Calculated properties

| Compound | Case | Functional | Remark | Shortest Ta-Ta internuclear distance in the cluster [Å] | d_min to surface Si [Å] | Q_Bader of the cluster [e] | net Hirshfeld spin moment of the cluster [Bohr magnetons] | E_adh (vs. isolated cluster at its as-adsorbed geometry, positive if bound) [eV] |
|---|---|---|---|---|---|---|---|---|
| a 6-atom Ta cluster on bare CoSi2(111), ending in a Si-Co-Si trilayer | lowest heaped or upright form | r2SCAN+rVV10 | the heaped form may be barely stable, or a saddle | 2.37 | 2.44 | 3.35 | 0.7 | 22.50 |